Calculated properties

ordered CaCuAs0.5Sb0.5 (P-6m2), +1.2% biaxial strain in the (10-10) plane | optB86b-vdW | calculated band gap 0.00 eV
SnSTe (P3m1) | TASK | density of states within about 0.2 eV of the Fermi energy 0.232 states/eV per atom
molybdenum zirconium selenide Mo3ZrSe8 (P-3m1) | DFT (LDA) | calculated band gap 0.00 eV
copper chromium indium oxide Cu2CrInO4 (C2/m) | AM05 (remark: not the ground state) | maximum local spin moment 2.776 Bohr magnetons
Hf2Zr3Rh (R-3m) | OFR2 | mean atomic volume 20.9 Å³/atom
NbSi5C4Ge2 (P3m1) | DFT (r2SCAN) | ΔHf 0.18 eV/atom
potassium platinum sulfide K2PtS2 (Cmc2_1), at 1 GPa | DFT (r2SCAN) | a 3.611 Å | unit-cell edge length b 11.46 Å | c-axis length 11.73 Å | density ρ 4.619 g/cc | nearest-neighbor distance averaged over all atoms 2.681 Å | smallest first-neighbour distance of potassium 3.097 Å
intermetallic CuIr2Sn2 (C2/m) | DFT (r2SCAN) | a 7.497 Å | unit-cell edge length b 4.325 Å | c-axis length 5.472 Å | density ρ 12.83 g/cc | nearest-neighbor distance averaged over all atoms 2.660 Å | average nearest-neighbor distance around Cu (CN = 6) 2.659 Å
LuTiGe (P4/nmm) | DFT (LDA) | mean atomic volume 18.8 Å³/atom
intermetallic TiV4Mo3 (P4/mmm) | hybrid DFT (HSE06) | calculated band gap 0.00 eV
magnesium nickel boride MgNi3B (Pm-3m) | DFT (LDA) | ΔHf -0.29 eV/atom
BiSbTi4O11 (Cm) | DFT (LDA) | calculated band gap 1.80 eV